We ran r2SCAN+rVV10 on P-4m2 AlGaAs2(100) [zincblende (110)] on Cmcm BaCu4S3(011) and found that its W_sep is 1.05 J/m2, its minimum atom–atom distance between film and substrate is 2.24 Å and its interface dipole (ID) is 0.234 eV. When P63/m Si3N4(10-10) on Fm-3m LaN(100) is calculated with r2SCAN+rVV10, the W_sep is 3.02 J/m2, the minimum atom–atom distance between film and substrate is 1.71 Å and the interface dipole (ID) is 2.87 eV. When a film of hexagonal Zr₅Al₃C(101̄0) on mullite-type Bi₂Al₄O₉(100) is calculated with r2SCAN+rVV10 (remark: this method failed a lab check: work of separation), the W_sep is 3.20 J/m2. We ran r2SCAN+rVV10 on a film of cubic Li₂S(111) on trigonal HfS₂(0001) and found that its W_sep is 0.266 J/m2, its minimum atom–atom distance between film and substrate is 2.87 Å and its interface dipole (ID) is -0.385 eV. When a film of hexagonal Ru(101̄1) on wurtz-kesterite Ag₂ZnSiS₄(010), fit 2 is calculated with r2SCAN+rVV10 (remark: this method failed a lab check: work of separation), the W_sep is 1.83 J/m2. When WTeSe/PbI₂ bilayer is calculated with r2SCAN+rVV10 with HSE06 band edges, the band offset CBM(WTeSe) − CBM(PbI₂) is 0.350 eV. When a film of C15 ZrW₂(100) on tetragonal TiAlN₂(001) [rock salt (100)] is calculated with r2SCAN+rVV10, the W_sep is 3.39 J/m2, the minimum atom–atom distance between film and substrate is 2.15 Å and the CPD is 2.52 eV. When a film of antifluorite Rh₂P(110) on tetragonal PbTiO₃(100), fit 2 is calculated with r2SCAN+rVV10 (remark: this method failed a lab check: work of separation), the W_sep is 1.24 J/m2.